Task: estimate the harmonic transition-state theory on rev-vdW-DF2 result for the AlH3I* → AlH2I* + H* step on the Al-terminated γ-TiAl(110) slab (remark: this method missed its lab check on barriers; a bond is so stretched that an adsorbate may be little more than its pieces).
Answer: log10 of the forward rate coefficient in s⁻¹ at 200 °C 12.3, log10 of the forward rate coefficient in s⁻¹ at 300 °C 12.4, log10 of the forward rate coefficient in s⁻¹ at 400 °C 12.5 and log10 of the reverse rate constant in s⁻¹ at 300 °C, per site at unit coverages 9.9

Q: What does harmonic transition-state theory on optB88-vdW//rev-vdW-DF2 give for the COOH* → CO* + OH* step on the Si-terminated PtSi(011) surface, indexed with b < a < c (remark: the same calculation in rev-vdW-DF2 missed its lab check on barriers)?
A: The log10 of the forward rate coefficient in s⁻¹ at 200 °C is 6.0, the log10 of the forward rate coefficient in s⁻¹ at 300 °C is 7.1, the log10 of the forward rate coefficient in s⁻¹ at 400 °C is 7.9 and the log10 of the reverse rate constant in s⁻¹ at 300 °C, per site at unit coverages is -1.2.

Q: What does harmonic transition-state theory on r2SCAN+rVV10//rev-vdW-DF2 give for the surface step HCl* -> Cl* + H* on MnP-type RhSi (011), Si-terminated, in the b < a < c axis setting (remark: the same calculation in rev-vdW-DF2 missed its lab check on barriers)?
A: The log10 of the forward rate coefficient in s⁻¹ at 200 °C is 11.2, the log10 of the forward rate coefficient in s⁻¹ at 300 °C is 11.4, the log10 of the forward rate coefficient in s⁻¹ at 400 °C is 11.5, the log10 of the reverse rate constant in s⁻¹ at 300 °C, per site at unit coverages is -0.1 and the log10 of the reaction probability per gas-surface collision at 300 °C is -0.1.

Q: What does harmonic transition-state theory on optB88-vdW//rev-vdW-DF2 give for the ALD surface step Ni(CH3C(O)CC(CH3)O)* → Ni* + CH3C(O)CC(CH3)O* on the Al/Ni-terminated NiAl(110) slab (remark: the same calculation in rev-vdW-DF2 missed its lab check on barriers; no saddle was found on the path)?
A: The log10 of the forward rate coefficient in s⁻¹ at 200 °C is 9.7, the log10 of the forward rate coefficient in s⁻¹ at 300 °C is 10.4, the log10 of the forward rate coefficient in s⁻¹ at 400 °C is 11.0 and the log10 of the reverse rate constant in s⁻¹ at 300 °C, per site at unit coverages is 11.6.